DFT results

formula; space group; case; theory; remark; surface energy [J/m²]
InPtLi4; #191; (11-20)-oriented surface; r²SCAN; -; 0.78
BiNaCl6; #148; (01-12)-oriented surface; vdW-DF3-opt2; may be polar; 0.15
Rh2LaSi2; #139; (116)-oriented surface; r²SCAN; -; 1.51
PtMgSi; #62; (101)-oriented surface; r²SCAN; -; 1.15
SnGa2InAu2; #115; (100)-oriented surface; r2SCAN+rVV10; -; 0.83
BiPdLi2; #216; (331)-oriented surface; r2SCAN+rVV10; -; 0.81
Zr2Hf; #8; (201)-oriented surface; r²SCAN; -; 2.09
Sn3IrTh; #107; (112)-oriented surface; r2SCAN+rVV10; -; 0.75
TaBO4; #141; (101)-oriented surface; r²SCAN; -; 1.00
DyCoSi3; P-6m2; (10-11) surface, no spin; r²SCAN; -; 1.69
Ir2Si; #225; (210)-oriented surface; GGA-PBE; -; 2.05
Sc2NF3; #224; (211)-oriented surface; r²SCAN; -; 0.15
Ni3GaBi2; R-3m; (01-18) surface, no spin; r²SCAN; -; 0.73
AgSrAs; #194; (10-13)-oriented surface; r2SCAN+rVV10; -; 0.97
HgMgO2; #166; (01-12)-oriented surface; r2SCAN+rVV10; -; 0.69
rock-salt PbTe; #225; (210)-oriented surface; r²SCAN; -; 0.29
Ni6Mo2Li; #71; (010)-oriented surface, another termination, nonmagnetic calculation; r²SCAN; -; 1.34
Ag2La; #74; (010)-oriented surface; GGA-PBE; -; 0.82
rock-salt ZrN; #225; (100)-oriented surface; r2SCAN+rVV10; -; 1.87
AlAcO3; Pm-3m; (211) surface; r²SCAN; -; 1.55
fluorite-type UN2; -; (111)-oriented surface; r2SCAN+rVV10; -; 1.48
Th3Yb2; #164; (0001)-oriented surface; r2SCAN+rVV10; -; 0.87
IrRe; #51; (011)-oriented surface; GGA-PBE; -; 3.20
K3Sb; #194; (10-11)-oriented surface; r2SCAN+rVV10; -; 0.31
A15 AlMo3; -; (100)-oriented surface, same facet, different termination; r²SCAN; -; 3.00
AlRu2Th2; #71; (011)-oriented surface; r²SCAN; -; 1.27
AuPd3H2; #65; (021)-oriented surface; r2SCAN+rVV10; -; 1.14
BaCaSi; Pnma; (001) surface; GGA-PBE; -; 0.55
BP; #156; (10-13)-oriented surface; r²SCAN; may be polar; 2.41
Au4Cu2K; #123; (001)-oriented surface, same facet, different termination; GGA-PBE; -; 0.52
CsPt2Zn; P63/mmc; (0001) surface, another cut; GGA-PBE; -; 0.47
Zr2Nb2Tl2C3; P-3m1; (0001) surface; r2SCAN+rVV10; -; 0.86